Calculated properties

Formula & Space group & Method & Result \\
\hline
LiInZrS4 & Imma & DFT (r2SCAN) & electron DOS effective mass 0.46 m₀; conduction band effective density of states N_c at room temperature 7.9e+18 cm⁻³; energy difference between the first and second conduction bands 0.18 eV; hole effective mass m_h* 1.1 m₀; m*_DOS,h 5.1 m₀; N_V (300 K) 2.9e+20 cm⁻³ \\
Sc6P3SeS2 & C2/m & DFT (r2SCAN) & unscreened free-electron (Drude) plasma energy 4.45 eV; minimum unscreened ħω_p over polarizations 3.85 eV; lowest plasmon energy ħω_pl 1.56 eV; photon-energy span of the clear window above the plasmon 0.00 eV; fraction of incident sunlight absorbed by an opaque specimen 56 %; visible light transmission (VLT) through a 10 nm film 58 % \\
La3Mg2Pd3 & P63/mcm & DFT (r2SCAN) & avg. Bader charge (La) 1.16 e; avg. Bader charge (Mg) 1.37 e; avg. Bader charge (Pd) -2.03 e \\
TlNpMoO6 & P-31c & DFT (r2SCAN) & magnetization 0.15 T \\